{"formula": "substrate-free HfO2 film 8 cation layers thick, cut parallel to the (011) plane of the monoclinic P21/c crystal", "case": "H2O coverage of 1 per 37 Å² on each side", "xc": "r2SCAN+rVV10", "remark": "the same calculation in HSE06 missed its lab check; sensitive to the arrangement of H; the k-mesh can miss a band edge", "ionization energy from the bulk VBM averaged over both surfaces [eV]": 6.21}
{"formula": "a free-standing (111) film of 5 cation layers cut from polar orthorhombic (Pca21) ZrO2", "case": "polar axis c, with 1 × (O replaced by 2 F) on each face per 46 Å² cell", "xc": "r2SCAN+rVV10", "remark": "the same calculation in HSE06 missed its lab check; it may have no barrier to the lower form; only metastable; the k-mesh can miss a band edge", "IE from the bulk valence band edge (P⁺ face) [eV]": 7.51, "ionisation energy from the bulk band edge (polarisation's negative face) [eV]": 8.76}
{"formula": "(11-20) slab in vacuum with 10 cation layers cleaved from bulk wurtzite AlN (space group P6_3mc)", "case": "in-plane lattice constants optimized, areas taken before relaxation, unpassivated", "xc": "one-shot HSE06 on r2SCAN+rVV10 orbitals and geometries", "remark": "not checked against measurements; the k-mesh can miss a band edge", "E_vac − E_VBM averaged over both surfaces [eV]": 6.68, "E_ea averaged over the two sides [eV]": 2.25, "calculated band gap (counting any surface states) [eV]": 4.43}
{"formula": "6-cation-layer brookite TiO2(100) slab in vacuum", "case": "1 O replaced with 1 NH per face per 28 Å² surface unit cell, indices based on a 9.2 × 5.4 × 5.1 Å unit cell", "xc": "HSE06 on r2SCAN+rVV10 geometries", "remark": "not checked against measurements; sensitive to the arrangement of H; the k-mesh can miss a band edge", "E_vac − E_VBM averaged over both surfaces [eV]": 7.08, "E_ea averaged over the two sides [eV]": 3.92, "calculated band gap (counting any surface states) [eV]": 3.17}
{"formula": "(0001) slab in vacuum with 3 cation layers cleaved from bulk wurtzite ZnO (space group P6_3mc)", "case": "(2×2) cell, F⁻(ads) on the + face, H⁺(ads) on the − face, 2 of each per 36 Å²", "xc": "r2SCAN+rVV10", "remark": "not checked against measurements; sensitive to the arrangement of H; the k-mesh can miss a band edge", "ionization energy I at the face with positive polarization charge [eV]": 6.78, "IE of the P⁻ face [eV]": 5.01, "EA (positive polar face) [eV]": 5.02, "electron affinity χ of the negatively poled surface [eV]": 3.25, "calculated band gap (counting any surface states) [eV]": 1.76}
{"formula": "unsupported 6-cation-layer slab model of the rutile (P42/mnm) SnO2 (101) surface", "case": "HCl coverage of 1 per 27 Å² on each side", "xc": "one-shot HSE06 on r2SCAN+rVV10 orbitals and geometries", "remark": "not checked against measurements; sensitive to the arrangement of H; the k-mesh can miss a band edge", "E_vac − E_VBM averaged over both surfaces [eV]": 9.04}
{"formula": "isolated slab with 8 metal-atom layers built from bulk ferroelectric Pca21 Hf0.5Zr0.5O2 in the (011) orientation", "case": "[001] polar axis, Hf and Zr on alternating atomic planes, adsorption of 4 H2O per face plus transfer of 1 H⁺ from the positive to the negative face in each 37 Å² cell", "xc": "one-shot HSE06 on r2SCAN+rVV10 orbitals and geometries", "remark": "not checked against measurements; some molecules are loosely bound and turn easily; sensitive to the arrangement of H; the k-mesh can miss a band edge", "ionization energy I at the face with positive polarization charge [eV]": 7.78, "IE of the P⁻ face [eV]": 6.52, "EA (positive polar face) [eV]": 2.02, "electron affinity χ of the negatively poled surface [eV]": 0.75, "calculated band gap (counting any surface states) [eV]": 5.77}
{"formula": "unsupported slab model of β-Ga2O3(100) built from 6 cation layers of the C2/m crystal", "case": "indexed on a 12.2 × 3.0 × 5.8 Å cell, 2×1 cell, with 1 × (O added as a peroxide) on each face per 35 Å² cell", "xc": "r2SCAN+rVV10", "remark": "not checked against measurements; the k-mesh can miss a band edge", "E_vac − E_VBM averaged over both surfaces [eV]": 6.98, "E_ea averaged over the two sides [eV]": 4.83, "calculated band gap (counting any surface states) [eV]": 2.14}
{"formula": "free-standing (11-20) film of 3 cation layers cut from hexagonal (P-3m1) La2O3", "case": "indexed with a = 3.9 Å, b = 3.9 Å, c = 6.1 Å, no adsorbates", "xc": "one-shot HSE06 on r2SCAN+rVV10 orbitals and geometries", "remark": "this method missed its lab check; the k-mesh can miss a band edge", "ionization energy from the bulk VBM averaged over both surfaces [eV]": 5.17}
{"formula": "(10-10) slab in vacuum with 3 cation layers cleaved from bulk wurtzite GaN (space group P6_3mc)", "case": "unpassivated", "xc": "HSE06 on r2SCAN+rVV10 geometries", "remark": "not checked against measurements; the k-mesh can miss a band edge", "E_vac − E_VBM averaged over both surfaces [eV]": 6.30, "E_ea averaged over the two sides [eV]": 3.53, "calculated band gap (counting any surface states) [eV]": 2.77}
{"formula": "unsupported (-201) nanosheet of 6 cation layers taken from the θ polymorph of Al2O3 (C2/m)", "case": "indexed with a = 11.8 Å, b = 2.9 Å, c = 5.6 Å, no adsorbates", "xc": "HSE06 on r2SCAN+rVV10 geometries", "remark": "not checked against measurements; the k-mesh can miss a band edge", "E_vac − E_VBM averaged over both surfaces [eV]": 8.78, "E_ea averaged over the two sides [eV]": 2.59, "calculated band gap (counting any surface states) [eV]": 6.19}
{"formula": "slab model of the tetragonal ZrO2 (101) surface (P42/nmc, free-standing, 6 cation layers)", "case": "indexing cell 3.6 × 3.6 × 5.2 Å, adsorbates: none, defects per 45 Å² cell: 2 La_Zr and 1 V_O, dopant location: middle layers", "xc": "one-shot HSE06 on r2SCAN+rVV10 orbitals and geometries", "remark": "not checked against measurements; the doped film is only metastable; the k-mesh can miss a band edge", "ionization energy (IE) on the side with the higher vacuum energy [eV]": 7.89, "ionization energy of the surface with the lower vacuum level [eV]": 7.40, "electron affinity (EA) at the higher-vacuum-level face [eV]": 2.94, "electron affinity relative to the lower of the film's two vacuum levels [eV]": 2.45, "calculated band gap (counting any surface states) [eV]": 4.95}
{"formula": "4-cation-layer CeO2(110) slab (fluorite, Fm-3m) in vacuum", "case": "unpassivated", "xc": "HSE06 on r2SCAN+rVV10 geometries", "remark": "not checked against measurements; the k-mesh can miss a band edge", "E_vac − E_VBM averaged over both surfaces [eV]": 5.77, "E_ea averaged over the two sides [eV]": 2.62, "calculated band gap (counting any surface states) [eV]": 3.15}